Simulation summary

HfCp2(NH)Cl adsorbed on Hf/N-terminated HfN(100); rev-vdW-DF2; shortest bond from adsorbate Hf to surface N 2.24 Å; shortest bond from adsorbate Hf to surface Hf 3.14 Å; shortest bond from adsorbate C to surface Hf 2.69 Å; shortest bond from adsorbate Cl to surface Hf 2.55 Å; shortest bond from adsorbate N to surface Hf 2.06 Å; longest Hf-C bond length within the adsorbate 2.61 Å